## Ba1 Co2 F6 [P-31m, No. 162]
DFT-PBEsol results
net spin moment: 0.7 μB per atom